crystal & space group & system & method & configurational energy (P3m1 ordering taken as zero) [meV per atom] \\
\hline
Ga4TeSe3 & P-3m1 & P-3m1 order with 0% unlike pairs & PBE+D3(BJ) & -0.258 \\